DFT results

formula	space group	theory	remark	result
PtV2Nb2	Cm, no. 8	revTPSS	doubtful: it includes the strain energy of another functional's geometry	relative energy vs. P2/m ordering -18.95 meV/atom
GaRh5As	P4/mmm, no. 123	WC	-	DOS within ~0.2 eV of EF 0.845 states/eV per atom